DFT results

Q: What does GGA-PBEsol give for the neutral Mo_Nb defect (site 2 of 4) in Mo1 Nb7 [P4/mmm, no. 123] (32-atom supercell)?
A: The electronic density of states near the Fermi level (within about 0.4 eV) is 1.196 states/eV per atom.

Q: What does HSE06 give for Al1 Co1 Ti1 [I4mm, no. 107]?
A: The electronic density of states near the Fermi level (within about 0.2 eV) is 0.599 states/eV per atom and the Fermi velocity averaged over the Fermi surface is 2.934 10⁵ m/s.

Task: estimate the PET-MAD-S 1.6 (machine-learned potential) result for Ag4 In8 La1 [C2/m, no. 12].
Answer: arithmetic mean of the Voigt and Reuss shear moduli 20.09 GPa, Hill-averaged Young's modulus 54.53 GPa and Poisson's ratio (Voigt–Reuss–Hill average) 0.358

Q: What does rVV10 give for a neutral Se-on-S antisite in Ga4Se3S [Pmn21] (32-atom cell)?
A: The calculated largest eigenvalue gap in the neighborhood of the Fermi level is 0.489 eV and the calculated highest occupied to lowest unoccupied eigenvalue gap is 0.489 eV.

Q: What does r²SCAN give for P1 Sc1 Se1 Zr1 [R3m, no. 160]?
A: The lattice constant a is 3.723 Å and the cell length c is 19.70 Å.

Q: What does r²SCAN give for a (001) film of Au3Ga2Al (about 10 Å thick ({001} on the underlying tetragonal axes), with Cu for the outermost Au)?
A: The electronic density of states near the Fermi level (within about 0.2 eV) is 0.209 states/eV per atom.

Q: What does HSE06 give for a Fr1 K2 Nb1 O4(100) slab [I-42m, no. 121] (slab thickness = 16.2 Å)?
A: The valence band maximum below the vacuum level is 6.24 eV.

Task: estimate the r²SCAN result for a film with its surfaces parallel to the (0001) planes of Co (thickness ≈ 10 Å, Rh substituted for the outermost Co).
Answer: magnetic moment per atom 1.44 μ_B/atom

Task: estimate the MACE-MPA-0 (machine-learned potential) result for an Al1 Cu4 Y5(110) slab [P4/mmm, no. 123] (slab thickness = 9.7 Å).
Answer: surface energy per unit area 0.98 J/m²

Q: What does GGA-PBEsol give for GdFe2B2 [I4/mmm]?
A: The magnetic moment per atom is 1.63 μ_B/atom.

Q: What does BLYP give for a (010) film of Pd6AuZn2 (about 11 Å thick ({001} on the underlying tetragonal axes)) (remark: doubtful)?
A: The electronic density of states near the Fermi level (within about 0.2 eV) is 0.536 states/eV per atom.

Task: estimate the MN15 result for As6 N1 P1 Sn4 Zn4 [P1, no. 1] (remark: doubtful: it includes the strain energy of another functional's geometry).
Answer: alloy formation enthalpy from the C2 parent compounds Zn2Sn2PAs3 and Zn2Sn2NAs3 16.06 meV per atom